We ran BLYP on ZrBiLaCaO$_6$ [R3, no. 146] (on the lattice of SrLaBiZrO6) and found that its calculated smallest direct gap is 3.724 eV.
We ran r²SCAN on AlGa$_2$B$_2$Sb$_5$ [R3m, no. 160] and found that its volume is 24.6 Å³ per atom.
When D019 SnNi$_3$ (-1% uniaxial strain along [0001]) is calculated with r²SCAN, the mean transverse strain is 0.294 %.
We ran TPSS on In$_4$BPAs$_4$ [Imm2, no. 44] (remark: doubtful: it includes the strain energy of another functional's geometry) and found that its energy of formation is 0.04 eV per atom.
When tantalum nitride [P-62m, no. 189] (+1.2% shear strain between [1-100] and [11-20]) is calculated with r²SCAN, the calculated band gap is 0.00 eV. Experimentally, unstrained TaN (ε, hexagonal, P-62m) has a band gap of 0 eV (a metal, no gap).
We ran HSE06 on copper(I) bromide [P6$_3$mc, no. 186] (at 3 GPa) and found that its calculated band gap is 2.24 eV. Experiment gives CuBr (F-43m) at ambient pressure a band gap of 3.08 eV (direct).
When PtRuSc$_2$ [Fm-3m, no. 225] is calculated with r²SCAN, the density of states within about 0.2 eV of the Fermi level is 0.261 states/eV per atom, the mean Fermi velocity is 5.500 10⁵ m/s, the shear modulus (Hill average) is 64.43 GPa, the Young's modulus (Hill average) is 170.2 GPa, the elastic constant C11 is 233.9 GPa and the elastic constant C12 is 120.9 GPa.
We ran GGA-PBEsol on MnNaPO$_5$ [P-1, no. 2] (+4.5% shear strain between [001] and [010]) (remark: doubtful) and found that its mean electron mass is 1.64 electron masses.
We ran r2SCAN+D3(BJ) on C$_{12}$H$_{10}$CuN$_{12}$ [P-1, no. 2] (-0.75% biaxial strain in the (001) plane) and found that its lattice constant a is 6.208 Å, its lattice constant b is 7.045 Å, its lattice constant c is 9.242 Å, its density is 1.779 g/cm³, its mean distance to the nearest neighbour is 1.168 Å and its shortest distance from H to its first shell of neighbours is 1.009 Å.
We ran TPSS on GaFeMn$_2$N [P4/mmm, no. 123] (remark: doubtful: it includes the strain energy of another functional's geometry) and found that its energy of formation is -0.18 eV per atom.
When Ge$_8$SiC$_7$ [P3m1, no. 156] (at 0.5 GPa) is calculated with rev-vdW-DF2, the density of states within about 0.4 eV of the Fermi level is 0.249 states/eV per atom.
When Mo6Ni7 [R-3m] (+2% uniaxial strain along [1-100]) is calculated with r²SCAN, the mean transverse strain is -0.674 %.
When CuK$_2$ [P6/mmm, no. 191] is calculated with rMS-RPBEl, the volume is 41.3 Å³ per atom.
When TiHf$_4$S$_5$Se$_5$ [P3m1, no. 156] (+1% biaxial strain in the (0001) plane) is calculated with HSE06+D3(BJ), the calculated smallest direct gap is 0.829 eV.
When ZnTl3AsSe4 [P1] (on the lattice of ZnIn3AsSe4) is calculated with PBE0, the calculated band gap is 1.36 eV.
When TiZrTe$_4$ [P2/m, no. 10] (-1% uniaxial strain along [001]) is calculated with HSE06+D3(BJ) (remark: doubtful), the density of states within about 0.2 eV of the Fermi level is 0.199 states/eV per atom.